Simulation summary

PET-OMat-S (machine-learned potential) predicts that BiCu2InSb2 in R3m, no. 160 has a wavenumber of the lowest-lying optical phonon at the Brillouin zone centre (negative if imaginary) of 34.42 cm^-1. GGA-PBEsol predicts that CoAgO2 in R-3m, no. 166 has a wavenumber of the lowest-lying optical phonon at the Brillouin zone centre (negative if imaginary) of -55.67 cm^-1. rigid-ion Morse (force field) predicts that tetragonal ZrO2 (uniaxial strain ∥ [001]: +2%, transverse dimensions constant) (remark: doubtful) has a wavenumber of the lowest-lying optical phonon at the Brillouin zone centre (negative if imaginary) of 408.2 cm^-1. GGA-PBEsol predicts that CuTi in P-6m2, no. 187 has a wavenumber of the lowest-lying optical phonon at the Brillouin zone centre (negative if imaginary) of 122.5 cm^-1. PBE+D3 gives HAsSe3 in R-3, no. 148 a wavenumber of the lowest-lying optical phonon at the Brillouin zone centre (negative if imaginary) of -855.7 cm^-1. rigid-ion Morse (force field) predicts that α-LiAlO2 in R-3m has a wavenumber of the lowest-lying optical phonon at the Brillouin zone centre (negative if imaginary) of 298.0 cm^-1. SevenNet-0 (machine-learned potential) predicts that Sn3ZrO6 in P4/mmm, no. 123 has a wavenumber of the lowest-lying optical phonon at the Brillouin zone centre (negative if imaginary) of -180.5 cm^-1. MACE-MPA-0 (machine-learned potential) predicts that Sc2TiLa3O9 in Cmmm, no. 65 has a wavenumber of the lowest-lying optical phonon at the Brillouin zone centre (negative if imaginary) of -163.8 cm^-1. r²SCAN predicts that MgNaAs in P4/nmm, no. 129 has a wavenumber of the lowest-lying optical phonon at the Brillouin zone centre (negative if imaginary) of 80.80 cm^-1, an ε∞ (isotropic average) of 6.661 and a direction-averaged n(0) of 2.581. rVV10 predicts that hexagonal GeSb4Te7 in P-3m1, no. 164 ((0001) biaxial strain, ε = +2.4%) has a wavenumber of the lowest-lying optical phonon at the Brillouin zone centre (negative if imaginary) of -46.57 cm^-1. MACE-MPA-0 (machine-learned potential) predicts that Ir4TaTi in F-43m, no. 216 has a wavenumber of the lowest-lying optical phonon at the Brillouin zone centre (negative if imaginary) of -90.64 cm^-1. PET-OMat-S (machine-learned potential) gives NaLaNi4Si2 in P-6m2 a wavenumber of the lowest-lying optical phonon at the Brillouin zone centre (negative if imaginary) of 47.84 cm^-1. PET-MAD-S 1.6 (machine-learned potential) predicts that LuRuB in P-62m has a wavenumber of the lowest-lying optical phonon at the Brillouin zone centre (negative if imaginary) of 49.99 cm^-1. GGA-PBEsol gives TiZrBa2O6 in P4/mmm, no. 123 ((100) biaxial strain, ε = +0.5%) a wavenumber of the lowest-lying optical phonon at the Brillouin zone centre (negative if imaginary) of -294.9 cm^-1. MACE-MPA-0 (machine-learned potential) gives Al2CuTi in P4/mmm, no. 123 a wavenumber of the lowest-lying optical phonon at the Brillouin zone centre (negative if imaginary) of 150.3 cm^-1. PET-OMat-S (machine-learned potential) predicts that GaInAsSb in P3m1, no. 156 has a wavenumber of the lowest-lying optical phonon at the Brillouin zone centre (negative if imaginary) of 35.63 cm^-1. r²SCAN predicts that beta-LiAl in Fd-3m has a wavenumber of the lowest-lying optical phonon at the Brillouin zone centre (negative if imaginary) of 274.0 cm^-1. GGA-PBEsol gives ZrHfO4 in P4/mmm, no. 123 a wavenumber of the lowest-lying optical phonon at the Brillouin zone centre (negative if imaginary) of -208.2 cm^-1, an ε∞ (isotropic average) of 5.583, a direction-averaged n(0) of 2.363 and a refractive index difference ne − no of 0.002. SevenNet-l3i5 (machine-learned potential) gives Ni6CoPt in R-3m, no. 166 a wavenumber of the lowest-lying optical phonon at the Brillouin zone centre (negative if imaginary) of 63.40 cm^-1. LDA gives CuBa2HgO4 in P4/mmm, no. 123 (+3% biaxial strain in (001), no Poisson relaxation) a wavenumber of the lowest-lying optical phonon at the Brillouin zone centre (negative if imaginary) of 51.84 cm^-1. rigid-ion Morse (force field) gives SnGeSi2O8 in P3m1, no. 156 a wavenumber of the lowest-lying optical phonon at the Brillouin zone centre (negative if imaginary) of -190.6 cm^-1. PET-OMat-S (machine-learned potential) gives a sheet of Cd2AsI a wavenumber of the lowest-lying optical phonon at the Brillouin zone centre (negative if imaginary) of 32.40 cm^-1. PET-MAD-S 1.6 (machine-learned potential) predicts that CaCu3Zn2 in Cmmm has a wavenumber of the lowest-lying optical phonon at the Brillouin zone centre (negative if imaginary) of 105.0 cm^-1. PW91 gives hexagonal close-packed Ru a wavenumber of the lowest-lying optical phonon at the Brillouin zone centre (negative if imaginary) of 189.1 cm^-1.